We ran LC-ωPBE-D3(BJ)/SMD//B3LYP-D4 on Si(OH)2F-NHSiH3 + HO2⁻ (O-O intact) in aqueous solution, Si-N bond cleavage (silicon nitride cluster model) (3 additional explicit H₂O, etchant at 1 mol L⁻¹, associative reaction path) (remark: this method missed its lab check; the change with temperature is unreliable; ωB97M-V's Si-N barriers are far below those from measured etch rates) and found that its lg(k/s⁻¹) per bond from Eyring theory at 80 °C and c(etchant) = 1 mol/L is 6.1. We ran r²SCAN with HSE06 band edges on substitutional Be on the Zn site in zinc-blende ZnS (growth conditions chosen to minimise the dopant's formation energy, chemical potentials of -0.47 eV (Be) and 0 eV (Zn) referenced to the elements) (remark: not checked against measurements) and found that its E_form at the VBM (q = +2) is 1.08 eV, its E_form at the VBM (q = 0) is 0.21 eV and its E_form (EF at midgap) is 0.21 eV.